Simulation summary

YAgPd6O8 (space group Pm-3), neutral O vacancy, 32-atom cell by PBEsol -> calculated energy gap between occupied and unoccupied states 0.000 eV
Ca5MgGa2 (space group Fmmm), neutral Ga-on-Ca antisite (14-fold site), 32-atom cell by r²SCAN -> average outward movement of the atoms coordinating the defect site -0.089 Å, maximum host-atom displacement Δr_max 0.272 Å
ScAgTe₂(112̄0) slab (space group R3m), 4.2 Å film by r2SCAN+rVV10+SOC (remark: doubtful: it includes the strain energy of another functional's geometry) -> surface energy 0.42 J/m2
ScZrN₂(112̄0) slab (space group R3̄m), 6.4 Å film by PBEsol -> DOS near EF (about ±0.2 eV) 0.467 states/eV per atom
NbRuNiAl (space group F-43m), (110) surface, 10.7 Å film by r²SCAN -> surface energy 2.03 J/m2
Ti₃Fe₂Ga (space group P4/mmm) by SevenNet-0 (machine-learned potential) (remark: without LO-TO splitting) -> highest Γ-point phonon frequency 275 cm-1
Ga₃Al₃B₂P₈ (space group R3m), nitrogen-for-phosphorus substitution (N_P) (site 1 of 8), 1 in 24 by LDA (remark: doubtful: it includes the strain energy of another functional's geometry) -> energy of substitution -0.01 eV
CsNaPo(100) slab (space group P4/nmm), 5.4 Å film by HSE06 -> ionisation energy 3.39 eV
TaNiGe (space group Pnma) by MACE-MPA-0 (machine-learned potential) -> enthalpy of formation -0.44 eV/atom
LiLa₂FeO₆ (space group R3̄), strontium-for-lanthanum substitution (Sr_La), 1 in 8 by r²SCAN (remark: not the ground state) -> total magnetic moment per cell 13 μ_B, largest atomic spin magnetic moment 2.427 μ_B
In₂Te₂S₃ (space group C2/m) by rev-vdW-DF2 (remark: doubtful: the gap is so narrow that the bands may be inverted) -> electron effective mass m* 0.12 m0
Ca₂ZrSnPN₃ (space group Pm) by HSE06 (remark: doubtful: it includes the strain energy of another functional's geometry) -> alloy formation enthalpy from the P2/m parent compounds Ca₂ZrSnN₄ and Ca₂ZrSnP₄ 181.1 meV per atom
InCu₃O₂ (space group Cmce) by SevenNet-l3i5 (machine-learned potential) -> average volume per atom 15.6 Å³/atom
W₃FeS₄ (space group P1̄) by HSE06 (remark: doubtful: it includes the strain energy of another functional's geometry) -> enthalpy of formation -0.52 eV/atom
Se₄TeO (space group C2) by EV93 -> electron effective mass m* 0.58 m0
Co₃Ga, slab cut parallel to the (100) plane, about 7 Å thick, with Al for the outermost Ga by HSE06 -> calculated energy gap 0.00 eV
Ba3InSe4Cl (space group I4/mcm), neutral Cl vacancy, 36-atom cell by r2SCAN+rVV10 (remark: doubtful) -> total magnetic moment per cell 1 μ_B
hollandite KCr₄O₈ by LDA -> DOS near EF (about ±0.4 eV) 0.354 states/eV per atom, spin polarization ratio near the Fermi energy 99.69 %, largest atomic spin magnetic moment 2.388 μ_B
HfZr₂C₃(101̄0) slab (space group P3̄m1), 8.5 Å film by HSE06 -> DOS near EF (about ±0.2 eV) 0.394 states/eV per atom
ZnGaAsS (space group R3m), (11-20) surface, 9.8 Å film by r2SCAN+D3(BJ) -> ionisation energy 5.62 eV
rock-salt neptunium monotelluride(110) slab, 8.6 Å film by r²SCAN (remark: doubtful) -> spin polarization ratio near the Fermi energy 49.18 %
Ti₃AuAl₂ (space group P4/mmm), neutral titanium antisite on the gold site (Ti_Au), 24-atom cell, from the pure elements by PBEsol -> defect formation enthalpy ΔHf 1.16 eV
2H-barium nickelate, lutetium-for-barium substitution (Lu_Ba), 1 in 6 by BEEF-vdW -> total magnetic moment per cell 0.999 μ_B, largest atomic spin magnetic moment 0.688 μ_B
PtTa2Te3Se3 (space group Cm) by rVV10 -> enthalpy of formation -0.43 eV/atom